Calculated properties

According to PBEsol, an interstitial helium atom at a ⟨100⟩-type edge dislocation in cubic W [Im3̄m, No. 229] (b = ⟨100⟩, line direction ⟨011⟩, slip plane (011), defect spacing of 8.9 Å along the line) has a nearest-neighbor distance of He in the bulk of 1.87 Å and a Löwdin charge of He in the bulk of 0.25 e.

According to PBEsol, interstitial He at the 1/2⟨110⟩ 60° dislocation in Au [Fm-3m] (Burgers vector 1/2⟨110⟩, line along ⟨110⟩, glide plane (111), one defect per 8.7 Å of line) has a shortest bond length of He at the dislocation core of 2.19 Å, a Löwdin atomic charge of He at the dislocation core of 0.03 e, a separation between the most favourable binding site and the centre of the dislocation core of 3.0 Å and a Voronoi excess volume of its most favourable core site before segregation of 2.9 %.